a-SiO2 with an OH site density of 4.1 sites/nm², reaction [C4H12NSi]* + Mo(C6H6)2 → [C4H12NSi]Mo(C6H6)* + C6H6 at a full inhibitor layer of bis(dimethylamino)dimethylsilane (bound by SiMe2(NMe2)2 + H* → SiC4H12N* + C2H7N; 2.1 per nm²), surface cell area 1.45 nm², p = 10 Pa by transition-state theory on optB88-vdW//r2SCAN+rVV10 (remark: not checked against measurements; from a constrained structure, not a true saddle; one patch of a glass that a learned potential made; the slab has a lower form; with estimated vibrations) -> Arrhenius activation energy of the reaction from the adsorbed state (250 °C) 1.82 eV, log10 of the rate constant of the reaction from the adsorbed state in s⁻¹ (250 °C) -5.5